## Tl2GaTi(AsO4)3 in P213
r2SCAN meta-GGA results
κ_lat along the a axis at 300 K from the phonon Boltzmann equation in r2SCAN: 1.15 W/mK
κ_lat,b (300 K, BTE, r2SCAN): 1.15 W/mK
κ_L,c(300 K) from DFT (r2SCAN) + phonon BTE: 1.15 W/mK
Λ at κ_cum/κ_L = 0.5 (r2SCAN phonon BTE, 300 K): 24.7 nm
isotropic average of the lattice thermal conductivity tensor at 300 K without isotopic disorder (phonon Boltzmann equation, r2SCAN meta-GGA): 1.15 W/mK
four-phonon contribution to the total scattering rate of heat-carrying phonons at 300 K (BTE, r2SCAN): 18.7 %

## Ba2PbSbO6 in R-3
r2SCAN meta-GGA results
minimum plasma frequency over polarization directions: 2.83 eV
ratio of the second-largest to the largest principal plasma energy: 1
solar absorptivity of a planar surface: 73 %
T_vis (daylight, 200 nm thick film): 30 %
localized surface plasmon resonance quality factor −ε_1/ε_2 at 555 nm: 0.00
reflectivity R(λ = 555 nm): 13 %

## Ag3P6Si3Sn2 in I-43m, No. 217, (110) surface
r2SCAN+rVV10 results
γ_surf: 1.15 J m⁻²

## LN-type O3TiZn
HSE06 hybrid DFT results
formation enthalpy: -2.50 eV/atom
measured: O3TiZn (R-3): formation enthalpy -309.1 kcal/mol, or -2.681 eV/atom (298 K)

## Ca2LuInTe4 in Cmmm
HSE06 hybrid DFT results
calculated E_g: 1.19 eV

## Y2Cu3Zn8Al6 intermetallic in R-3m, No. 166
r2SCAN meta-GGA results
compression modulus: 104 GPa

## La2LiS5Sb in Pnma, No. 62
r2SCAN meta-GGA results
formation enthalpy: -1.66 eV/atom

## BC7ClK4S in P3m1, No. 156
HSE06 hybrid DFT results
formation enthalpy: -0.56 eV/atom